Simulation summary

crystal & case & method & remark & result \\
\hline
gas-phase oxidative-addition pathway from W(CO)$_{5}$ + SiH$_{2}$Cl$_{2}$ to WH(SiHCl$_{2}$)(CO)$_{5}$ & - & ωB97X-D3(BJ) & the bond is only partly broken in the product & d(Si–H) of the broken bond in the product 1.70 Å; MBO(Si···H) for the cleaved bond in the product 0.43; interatomic distance R(W-Si) of the newly created bond in the product 2.55 Å; Mayer bond order (MBO) of the newly formed W–Si bond in the product 0.61; interatomic distance R(W-H) of the newly created bond in the product 1.78 Å; Mayer bond order (MBO) of the newly formed W–H bond in the product 0.47 \\
second transition state in the aqueous cleavage of the Si-H bond of Si(SiH3)(NH2)(OH)-H (a cluster model of silicon with nitrogen) by F⁻ & 3 further explicit waters, etchant at 1 mol/L, associative path; at this point: H transfer & B3LYP-D4/C-PCM & - & distance between the central Si and the leaving H 1.482 Å; imaginary frequency (absolute value) 195 cm⁻¹ \\
gaseous SiH3(OPh)⁺ & doublet, cation of: (phenoxy)silane & ωB97X-D3(BJ) & - & Si(center)–H(ligand) distance 1.476 Å; silicon–oxygen distance 1.742 Å; min ∠H-Si-H 113 deg; ∠(H–Si–H)_max 115 deg; narrowest H–Si–O angle 103 deg; θ$_{max}$(H–Si–O) 105 deg \\
addition channel of the gas-phase MoO$_{2}$F$_{2}$ + SiH$_{4}$ reaction leading to MoH(O)(SiH$_{3}$O)F$_{2}$ & - & ωB97X-D3(BJ) & - & d(Si–H) of the broken bond in the product 2.95 Å; MBO(Si···H) for the cleaved bond in the product 0.00; interatomic distance R(Mo-H) of the newly created bond in the product 1.69 Å; Mayer bond order (MBO) of the newly formed Mo–H bond in the product 0.93; interatomic distance R(Si-O) of the newly created bond in the product 1.67 Å; Mayer bond order (MBO) of the newly formed Si–O bond in the product 0.96 \\
transition state of the gas-phase reaction MoH2Cp2 + cyclo[OSiH2OSiH2] → MoH(OSiH2OSiH3)Cp2 & singlet path; second reactant: a molecular model of a siloxane ring of two Si; surface modeled: silica & ωB97X-D3(BJ) & - & incipient Si–H bond distance 1.51 Å; Mayer bond order of the forming Si-H bond 0.71 \\
gaseous SiH(CF3)⁻ & doublet, anion of: hydrido(trifluoromethyl)silicon & ωB97X-D3(BJ) & - & silicon–hydrogen distance 1.536 Å; silicon–carbon distance 1.989 Å; C–Si–H angle 90 deg \\
gaseous SiH2FCl & name: chlorofluorosilane & ωB97X-D3(BJ) & - & Si(center)–H(ligand) distance 1.472 Å; silicon–fluorine distance 1.595 Å; silicon–chlorine distance 2.035 Å; Cl–Si–F angle 109 deg; Cl–Si–H angle 109 deg; F–Si–H angle 108 deg \\
the reactant complex of the gas-phase ligand exchange SiH2I2 + Al(C2H5)3 → SiHI2CH2CH3 + AlH(C2H5)2 & singlet & ωB97X-D3(BJ) & - & Si–H separation for the bond that undergoes scission in the reaction 1.47 Å; Mayer bond order (MBO) of the Si–H bond cleaved during the reaction 0.93; Al–C separation for the bond that undergoes scission in the reaction 1.97 Å; Mayer bond order (MBO) of the Al–C bond cleaved during the reaction 1.03; Si–C separation for the bond created by the reaction 3.79 Å; Mayer bond order (MBO) of the Si–C bond created during the reaction 0.00 \\
intermediate in the aqueous oxidation of the Si-H bond of Si(OSiH3)3-H (a cluster model of silicon's native oxide) by H2O2 with F⁻ & 3 further explicit waters, etchant at 1 mol/L, its parts already together, multistep oxidation; at this point: adduct & B3LYP-D4/C-PCM & - & distance between the central Si and the leaving H 1.483 Å \\
first transition state in the aqueous oxidation of the Si-H bond of Si(OSiH3)3-H (a cluster model of silicon's native oxide) by H2O2 with HF & 3 further explicit waters, etchant at 1 mol/L, its parts already together, multistep oxidation; at this point: Si-O forms and H transfer & B3LYP-D4/C-PCM & - & distance between the central Si and the leaving H 1.470 Å; imaginary frequency (absolute value) 130 cm⁻¹; Si···O distance for the bond being formed 2.164 Å; angle of the bond being formed to the leaving-group bond 76 deg \\
TS of the protolysis SiH(CH$_{3}$)$_{3}$(g) + N$_{2}$H$_{4}$(g) → Si(CH$_{3}$)$_{3}$(NHNH$_{2}$)(g) + H$_{2}$(g) & reaction path with spin multiplicity 1 & ωB97X-D3(BJ) & - & r_Si–H (breaking bond) 1.99 Å; order of the breaking silicon-hydrogen bond from Mayer analysis 0.47; r_H–N (breaking bond) 1.14 Å; order of the breaking hydrogen-nitrogen bond from Mayer analysis 0.57; incipient Si–N bond distance 1.91 Å; Mayer bond order of the forming Si-N bond 0.73 \\
the intermediate in the aqueous oxidation of the Si-H bond of Si(SiH3)2F-H (a cluster model of silicon) by HO2⁻ & 3 further explicit waters, etchant at 1 mol/L, multistep oxidation; at this point: adduct & B3LYP-D4/C-PCM & - & distance between the central Si and the leaving H 1.495 Å; interatomic distance between Si and O in the new bond 1.848 Å; ∠(new ligand–central atom–leaving group) 84 deg \\
the first transition state in the aqueous cleavage of the Si-H bond of SiH-H on an edge of a ten-atom cage cut from silicon and capped with H, as on a (100) face (a cluster model of silicon) by OH⁻ & 3 further explicit waters, etchant at 1 mol/L, associative path; at this point: Si-O forms & B3LYP-D4/C-PCM & - & distance between the central Si and the leaving H 1.532 Å; imaginary frequency (absolute value) 121 cm⁻¹; Si···O distance for the bond being formed 2.359 Å; angle of the bond being formed to the leaving-group bond 172 deg \\
second transition state in the aqueous cleavage of the Si-H bond of SiH-H on an edge of a ten-atom cage cut from silicon and capped with H, as on a (100) face (a cluster model of silicon) by HF2⁻ & 3 further explicit waters, etchant at 1 mol/L, associative path; at this point: Si-H breaks and H transfer & B3LYP-D4/C-PCM & - & distance between the central Si and the leaving H 1.902 Å; imaginary frequency (absolute value) 434 cm⁻¹ \\
first transition state in the aqueous oxidation of the Si-H bond of Si(NH2)3-H (a cluster model of hydrogen-rich nitride or polysilazane) by HO2⁻ & 3 further explicit waters, etchant at 1 mol/L, multistep oxidation; at this point: Si-O forms & B3LYP-D4/C-PCM & - & distance between the central Si and the leaving H 1.509 Å; imaginary frequency (absolute value) 145 cm⁻¹; Si···O distance for the bond being formed 2.393 Å; angle of the bond being formed to the leaving-group bond 175 deg \\
gas-phase conversion of SiH$_{2}$Cl$_{2}$ to SiHCl$_{2}$NHC(CH$_{3}$)$_{3}$ via protonolysis by (CH$_{3}$)$_{3}$CNH$_{2}$ with release of H$_{2}$ & - & ωB97X-D3(BJ) & - & d(Si-H) for the reacting bond of reactant 1 1.47 Å; Si–H Mayer bond order in the first reactant (reacting bond) 0.94; Si Hirshfeld charge (first reactant) 0.35 e; r(H-N) for the reacting bond of reactant 2 1.02 Å; Mayer bond order of the reacting H-N bond in the second reactant 0.99 \\
first transition state in the aqueous oxidation of the Si-H bond of Si(OSiH3)3-H (a cluster model of silicon's native oxide) by HO2⁻ & 3 further explicit waters, etchant at 1 mol/L, multistep oxidation; at this point: Si-O forms & B3LYP-D4/C-PCM & - & distance between the central Si and the leaving H 1.459 Å; imaginary frequency (absolute value) 89 cm⁻¹; Si···O distance for the bond being formed 2.487 Å; angle of the bond being formed to the leaving-group bond 76 deg \\
intermediate in the aqueous cleavage of the Si-H bond of Si(SiH3)(NH2)(OH)-H (a cluster model of silicon with nitrogen) by OH⁻ & 3 further explicit waters, etchant at 1 mol/L, associative path; at this point: adduct & B3LYP-D4/C-PCM & - & distance between the central Si and the leaving H 1.493 Å \\
second transition state in the aqueous cleavage of the Si-H bond of Si(OSiH3)3-H (a cluster model of silicon's native oxide) by two HF & 3 further explicit waters, etchant at 1 mol/L, its parts already together, associative path; at this point: Si-H breaks and 2 H transfers & B3LYP-D4/C-PCM & - & distance between the central Si and the leaving H 1.706 Å; imaginary frequency (absolute value) 586 cm⁻¹ \\
transition state in the aqueous cleavage of the Si-H bond of SiH(SiH3)2-H (a cluster model of silicon) by H3PO4 & 3 further explicit waters, etchant at 1 mol/L, direct path with no adduct; at this point: Si-O forms, Si-H breaks and 2 H transfers & B3LYP-D4/C-PCM & - & distance between the central Si and the leaving H 1.752 Å; imaginary frequency (absolute value) 852 cm⁻¹; Si···O distance for the bond being formed 1.861 Å; angle of the bond being formed to the leaving-group bond 178 deg \\
second transition state in the aqueous cleavage of the Si-H bond of Si(OSiH3)3-H (a cluster model of silicon's native oxide) by OH⁻ with N(CH3)4⁺ & 3 further explicit waters, etchant at 1 mol/L, its parts already together, associative path; at this point: Si-H breaks & B3LYP-D4/C-PCM & - & distance between the central Si and the leaving H 2.273 Å; imaginary frequency (absolute value) 280 cm⁻¹ \\
gaseous SiH(NCO)⁺ & doublet, cation of: hydrido(isocyanato)silicon & ωB97X-D3(BJ) & - & silicon–hydrogen distance 1.497 Å; silicon–nitrogen distance 1.624 Å; H–Si–N angle 114 deg \\
the gas-phase oxidative addition RhCl(PF3) + SiH4 → RhH(SiH3)Cl(PF3) & - & ωB97X-D3(BJ) & - & d(Si–H) of the broken bond in the product 2.55 Å; MBO(Si···H) for the cleaved bond in the product 0.06; interatomic distance R(Rh-Si) of the newly created bond in the product 2.28 Å; Mayer bond order (MBO) of the newly formed Rh–Si bond in the product 1.03; interatomic distance R(Rh-H) of the newly created bond in the product 1.51 Å; Mayer bond order (MBO) of the newly formed Rh–H bond in the product 0.91 \\
the first transition state in the aqueous cleavage of the Si-H bond of Si(OH)3-H by HF & 3 further explicit waters, etchant at 1 mol/L, associative path; at this point: Si-F forms and 2 H transfers & B3LYP-D4/C-PCM & - & distance between the central Si and the leaving H 1.477 Å; imaginary frequency (absolute value) 460 cm⁻¹; Si···F distance for the bond being formed 1.903 Å; angle of the bond being formed to the leaving-group bond 84 deg \\
the gas-phase reaction SiCl3(CH2CH2CH3) + SiH(NH2)3 → SiHCl2(CH2CH2CH3) + SiCl(NH2)3 & second reactant: a molecular model of a hydride on nitride; surface modeled: silicon nitride & ωB97X-D3(BJ) & - & new Si–H bond length in the first product 1.48 Å; Mayer bond order of the new Si-H bond in the first product 0.95; Hirshfeld partial charge on the Si atom of the first product 0.36 e; Si-Cl bond length in the second product (bond formed by the reaction) 2.07 Å; Si–Cl Mayer bond order in the second product (new bond) 1.10; q$_{Hirshfeld}$(Si) in product 2 0.44 e \\
gaseous SiH3(OSiMe3) & name: (trimethylsiloxy)silane & ωB97X-D3(BJ) & - & Si(center)–H(ligand) distance 1.489 Å; Si(center)–O(ligand) distance 1.631 Å; smallest H-Si-H angle (at the central atom) 108 degrees; largest H-Si-H angle (at the central atom) 109 degrees; smallest H-Si-O angle (at the central atom) 109 degrees; largest H-Si-O angle (at the central atom) 111 degrees \\
gas-phase oxidative-addition pathway from Ru(C$_{6}$H$_{6}$) + SiH$_{4}$ to RuH(C$_{6}$H$_{6}$)(SiH$_{3}$) & - & ωB97X-D3(BJ) & - & r(Si-H) for the reacting bond of reactant 2 1.48 Å; Mayer bond order of the reacting Si-H bond in the second reactant 0.96; Hirshfeld charge at the Si center of the second reactant 0.29 e \\
third transition state in the aqueous cleavage of the Si-H bond of SiH3-H by OH⁻ & 3 further explicit waters, etchant at 1 mol/L, associative path; at this point: H transfer & B3LYP-D4/C-PCM & - & distance between the central Si and the leaving H 3.398 Å; imaginary frequency (absolute value) 1157 cm⁻¹ \\
gaseous SiH2(OSiH3)⁺ & singlet, cation of: dihydrido(siloxo)silicon & ωB97X-D3(BJ) & - & Si(center)–H(ligand) distance 1.466 Å; Si(center)–O(ligand) distance 1.541 Å; H-Si-H angle (at the central atom) 122 degrees; H-Si-O angle (at the central atom) 119 degrees \\
gaseous SiH3(NMe2)⁺ & doublet, cation of: (dimethylamino)silane & ωB97X-D3(BJ) & - & Si(center)–H(ligand) distance 1.476 Å; silicon–nitrogen distance 1.838 Å; min ∠H-Si-H 114 deg; ∠(H–Si–H)_max 115 deg; narrowest H–Si–N angle 103 deg; θ$_{max}$(H–Si–N) 105 deg \\
transition state of the gas-phase ligand exchange SiH3N(CH3)2 + Al(N(CH3)2)3 → SiH2(N(CH3)2)2 + AlH(N(CH3)2)2 & reaction path with spin multiplicity 1 & ωB97X-D3(BJ) & - & r_Si–H (breaking bond) 1.81 Å; order of the breaking silicon-hydrogen bond from Mayer analysis 0.35; r_Al–N (breaking bond) 2.53 Å; order of the breaking aluminum-nitrogen bond from Mayer analysis 0.22; incipient Si–N bond distance 1.76 Å; Mayer bond order of the forming Si-N bond 0.99 \\
second transition state in the aqueous cleavage of the Si-H bond of SiH(SiH3)2-H (a cluster model of silicon) by OH⁻ & 1 further explicit water, etchant at 1 mol/L, associative path; at this point: Si-H breaks and H transfer & B3LYP-D4/C-PCM & - & distance between the central Si and the leaving H 2.553 Å; imaginary frequency (absolute value) 197 cm⁻¹ \\